According to r2SCAN+SOC, In4Zr4TiHf (P4/m, tetragonal) has a computed bandgap energy of 0.0 eV.
At the r2SCAN level, NaCaLuF6 (P3) shows a computed bandgap energy of 8.1 eV.
At the HSE06 level, MgHg2Zn3Se6 (Pmm2) shows a computed bandgap energy of 1.5 eV.
At the rev-vdW-DF2+SOC level, C10H10FeN4O10 (P-1, triclinic) shows a computed bandgap energy of 0.2 eV.